First-principles data

CrSi3V12 in No. 47, (212) surface plane by r2SCAN => surface energy γ 2.60 J/m2
GeTe4Y in No. 36, (011) surface plane by r2SCAN+rVV10 => surface energy γ 0.30 J/m2